Computed values

compound & symmetry & case & method & remark & result & observed \\
\hline
AuZn & P63/mmc & (10-10) surface, 13.6 Å film & rev-vdW-DF2 & - & average DOS within approximately ±0.2 eV of the Fermi level 0.280 states/eV per atom & - \\
Ni1 Pt1 V1 & Imm2 & (110) surface plane, 10.8 Å film & DFT (PBE) & - & surface energy per unit area 2.02 J/m^2 & - \\
Ge1 O8 Si2 Sn1 & P3 & - & DFT (PBE) & - & ΔE$_{f}$ -2.11 eV per atom & - \\
ordered InSe$_{0.5}$S$_{0.5}$ & C2/m & 2D form, 1 layer & PBE0@PBE & - & ionization energy 6.38 eV & - \\
Al1 Co1 & R$\bar{3}$m & - & DFT (PBE) & - & ħω_p (directional average) 3.968 eV; Drude plasma frequency for light polarized in the basal plane 3.998 eV; intraband plasma frequency ω$_{p}$ (E ∥ c) 3.906 eV; orientation-averaged ρλ product 17.19 10⁻¹⁶ Ω m²; in-plane ρλ product 16.99 10⁻¹⁶ Ω m²; c-axis resistivity–mean free path product 17.59 10⁻¹⁶ Ω m² & - \\
S4 Ta1 W1 & P$\bar{6}$m2 & W-site Nb (NbW), 1 in 4 & rev-vdW-DF2 & - & ΔE$_{sub}$ -0.87 eV & - \\
Al3 O6 Sc1 & R3 & neutral missing Al atom (VAl) (site 3 of 3), 40-atom cell & DFT (PBEsol) & - & average outward displacement of the defect's nearest neighbors 0.183 angstrom; maximum change in position of a host atom 0.374 angstrom & - \\
Al4 Ga1 In1 N6 & Cm & neutral missing N atom (VN) (site 5 of 6), 36-atom cell, from the pure elements & DFT (PBE) & - & formation enthalpy 2.94 eV & - \\
B2 Fe2 Y1 & I4/mmm & (100) surface plane, 3.6 Å film & DFT (PBE) & - & average DOS within approximately ±0.2 eV of the Fermi level 0.725 states/eV per atom; near-E$_{F}$ spin polarization -34.84 %; maximum atom-resolved spin moment 1.992 μ_B & - \\
C1 Si7 & P$\bar{4}$m2 & - & DFT (PBE) & - & average DOS within approximately ±0.4 eV of the Fermi level 0.066 states/eV per atom & - \\
4H-Ag & P63/mmc & (0001) surface, 11.7 Å film & DFT (PBEsol) & - & surface energy per unit area 1.01 J/m^2 & Ag (Fm-3m): mean surface energy = 1.1 J/m² \\
Mo1 Nb1 Se4 & - & Nb-site Ga (GaNb) in a sheet, 16.7% Ga & DFT (PBE) & - & electron work function 5.43 eV & - \\
Cd1 Sb2 & Pna2$_{1}$ & (100) surface plane, 5.7 Å film & r2SCAN meta-GGA & - & mean NN distance 2.798 angstrom; slab thickness between the outermost nuclei 3.627 angstrom; shortest interatomic contact 2.794 angstrom & - \\
ordered Hf$_{0.5}$Ti$_{0.5}$O$_{2}$ & I$\bar{4}$m2 & - & HSEsol & - & calculated band-gap energy 3.80 eV & Hf0.5Ti0.5O2 (orthorhombic, Pbcn): optical gap = 3.42 eV (film, annealed, indirect allowed transition, XPS Hf:Ti 0.38:0.62, optical absorption) \\
Ta1 W1 & Imma & (010) surface plane, 4.6 Å film & DFT-LDA & - & electron work function 4.80 eV & - \\
Hf1 S5 Se1 Sn2 & Cm & 2D form, 2 layers & DFT-LDA & - & calculated minimum direct band gap 0.730 eV & - \\
full-Heusler Co$_{2}$FeSi & - & Fe-site vanadium, 1 in 8 & DFT (PBEsol) & - & lattice parameter a 5.558 angstrom; average of the 8 shortest interatomic distances from the doping site 2.424 angstrom; ΔV$_{atom}$/V$_{atom}$ 0.497 % & - \\
HfWO4 & P21 & neutral O vacancy (site 4 of 4), 24-atom cell, from the pure elements & DFT-LDA & doubtful: it includes the strain energy of another functional's geometry & formation enthalpy 6.28 eV & - \\
Cd1 Hf1 O3 & R32 & - & MACE-MPA-0 (machine-learned potential) & - & G$_{VRH}$ 36.00 GPa; aggregate Young's modulus Y (VRH) 98.79 GPa; elastic constant C$_{11}$ 198.2 GPa; elastic constant C$_{12}$ 119.4 GPa; elastic constant C$_{13}$ 86.39 GPa; elastic constant C$_{33}$ 183.7 GPa & - \\
C3 Ge1 Si8 & Cm & neutral Ge on the C site (GeC) (site 1 of 3), 36-atom cell & DFT (PBE) & - & average DOS within approximately ±0.4 eV of the Fermi level 0.105 states/eV per atom & - \\
SnS2 & - & sheet & DFT (PBE) & - & ionization energy 6.70 eV & - \\
S1 Se3 Te2 Zn6 & C2 & - & PBE+D3 & - & ΔE$_{f}$ -0.65 eV per atom & - \\
rutile MgF$_{2}$ & P4$_{2}$/mnm & (100) surface plane, 11.7 Å film & PBEsol+D3 & - & surface energy per unit area 1.03 J/m^2 & - \\
beta-TaNO & P2$_{1}$/c & (001) surface plane, 7.6 Å film & PET-OMat-S+D3(BJ) (machine-learned potential) & - & surface energy per unit area 2.16 J/m^2 & - \\